{"compound": "Al₂NP", "space_group": "R3m, no. 160", "system": "under biaxial strain of +2% in the (0001) plane", "method": "PBE+D3(BJ)", "strain energy per atom [meV per atom]": 8.591, "avg. in-plane stress (+ = tension) [GPa]": 4.524}
{"compound": "Mg4STe3", "space_group": "P-4m2", "system": "+0.75% biaxial strain in the (001) plane", "method": "PBEsol", "strain energy per atom [meV per atom]": 0.267, "avg. in-plane stress (+ = tension) [GPa]": 0.219}
{"compound": "wurtzite BN", "system": "under biaxial strain of -2% in the (101̄0) plane", "method": "PBE", "strain energy per atom [meV per atom]": 15.85, "avg. in-plane stress (+ = tension) [GPa]": -21.77}
{"compound": "Ta₄HfC₅", "space_group": "R3̄m, no. 166", "system": "+1% biaxial (0001) strain at constant perpendicular cell length", "method": "PET-OMAD-S (machine-learned potential)", "strain energy per atom [meV per atom]": 4.515, "avg. in-plane stress (+ = tension) [GPa]": 6.343}
{"compound": "V5B2Si", "space_group": "I4/mcm", "system": "+3% uniaxial strain along [110], other dimensions held", "method": "MACE-MPA-0 (machine-learned potential)", "strain energy per atom [meV per atom]": 12.67, "uniaxial stress (tension positive) [GPa]": 11.62}
{"compound": "cuprite (Cu₂O)", "system": "+2% uniaxial strain parallel to [111]", "method": "PBEsol", "strain energy per atom [meV per atom]": 0.213, "uniaxial stress (tension positive) [GPa]": 0.232}
{"compound": "In₂Cs₂Br₃F₃", "space_group": "R3m, no. 160", "system": "under biaxial strain of +1.2% in the (0001) plane", "method": "PET-OMat-S (machine-learned potential)", "strain energy per atom [meV per atom]": 0.740, "avg. in-plane stress (+ = tension) [GPa]": 0.317}
{"compound": "chalcopyrite-type SnZnSb₂", "system": "under biaxial strain of -1.2% in the (001) plane", "method": "PBEsol", "strain energy per atom [meV per atom]": 2.043, "avg. in-plane stress (+ = tension) [GPa]": -0.867}
{"compound": "Ti₂N₂O", "space_group": "Cmc2₁, no. 36", "system": "+1.2% shear deformation between [100] and [001]", "method": "PBE", "strain energy per atom [meV per atom]": 0.186, "shear stress τ [GPa]": 0.281}
{"compound": "skippenite (Bi₂Se₂Te)", "system": "+0.8% uniaxial strain parallel to [112̄0]", "method": "PET-MAD-S 1.6+D3(BJ) (machine-learned potential)", "strain energy per atom [meV per atom]": 0.318, "uniaxial stress (tension positive) [GPa]": 0.404}
{"compound": "rutile SnO2", "space_group": "P42/mnm", "system": "+1% biaxial strain in the (001) plane", "method": "rigid-ion Morse (force field)", "strain energy per atom [meV per atom]": 3.027, "avg. in-plane stress (+ = tension) [GPa]": 3.966}
{"compound": "Zr3Nb3C2N4", "space_group": "P4mm", "system": "+1.5% biaxial strain in the (001) plane", "method": "PBE", "remark": "doubtful", "strain energy per atom [meV per atom]": 10.26}